First-principles data

According to vdW-DF-C09, ZnCdGe2N4 (Pc, no. 7) has a CBM effective mass of 0.16 m0.

According to LDA, MgZnIn4Si2N8 (Amm2, no. 38) has a harmonic average of the effective mass of holes over crystal directions of 1.028 m0.

At the SevenNet-0 (machine-learned potential) level, Zn_{Cd} (site 1 of 3) in Cd6S5Se (P-4m2, no. 115) (on 1 of 12 sublattice sites) shows a ΔE_sub of -0.3 eV.

At the HSE06 level, Zn_{Cu} in Hf2CuAs4 (P-4m2, no. 115) (on 1 of 4 sublattice sites) shows a near-Fermi-level density of states (DOS, window half-width ≈ 0.4 eV) of 0.168 states/eV per atom.